Q: What does DFT (r2SCAN) give for a free-standing 1.04 nm diameter [100] nanowire of TiSi2 [Cmcm] (21 atoms per repeat, as Ti7Si14, 300 K, current along the wire, by projection on atomic spheres)?
A: The fraction of the ballistic conductance carried by undercoordinated atoms is 84.0 %.

Task: estimate the DFT (r2SCAN) result for a freestanding 1.19 nm (101) film of MoSi2 [I4/mmm] (12 atomic layers thick, terminated on each side by Si 0.99 Å above the next Mo plane before relaxation, ordered top-side H adsorption at 7.4×10¹⁴ atoms/cm², [010] transport at 300 K, resolved by projection onto atom-centered spheres).
Answer: proportion of the total ballistic conductance G_bal in atomic plane 12 from the top (a plane of silicon) 7.7 %

Task: estimate the DFT (r2SCAN) result for a freestanding 0.83 nm (110) film of OsSi [Pm-3m] (4-layer slab at 300 K, current in the [001] direction, from site projections within atomic spheres).
Answer: fraction of the ballistic conductance carried by layer 1 from the top (Os/Si) 33.5 % and fraction of the ballistic conductance carried by layer 2 from the top (Os/Si) 16.5 %